Compound; Symmetry; System; Theory; Remark; Result
Mg4Cd2TeSe5; No. 1; ε_[001] = +1%, uniaxial; r2SCAN meta-GGA; without LO-TO splitting; highest Γ-point phonon frequency 294 cm⁻¹
LuScTe2BrCl; No. 25; ε_biax = +1.5% in the (001) plane; HISS; -; calculated smallest valence-to-conduction band gap at the same k-point 2.196 eV
Zr3Pd4Sb4; No. 121; -; PET-OMAD-S (machine-learned potential); -; "G_VRH 40.15 GPa; Hill-averaged Young's modulus 106.8 GPa; elastic stiffness constant C11 146.4 GPa; elastic stiffness constant C12 82.51 GPa; elastic stiffness constant C13 83.05 GPa; elastic stiffness constant C33 149.1 GPa"
MgBe2As2; No. 164; -; HSE06 hybrid DFT; doubtful: it includes the strain energy of another functional's geometry; formation enthalpy -0.4 eV atom⁻¹